compound  case  method  remark  A_iso(¹³⁹La) [MHz]  b(¹³⁹La) (A∥ = a_iso + 2b) [MHz]
A-type La₂O₃  point defect Ni_La, charge +1, spin 2, about Cs symmetry, nucleus: La with 7 O at 2.35 to 2.79 Å, 3.93 Å from the atom with the most spin, mean of 2 alike  HSE06 hybrid DFT  hardly checked against measurements for such a metal; a lower, rearranged state exists; the isotropic part lacks core polarization  4.62  0.95